Computed values

* Sn-doped polar orthorhombic (Pca2_1) HfO2 with Sn on 6.25% of the cation sites and uncompensated vacancies on 3.12% of the O sites, zero stress, one Hf30Sn2O62 special quasirandom structure (SQS): r2SCAN+rVV10 average transverse effective charge Z*T of Sn 3.39 e, average transverse effective charge Z*T of Hf 5.22 e, average transverse effective charge Z*T of O -2.64 e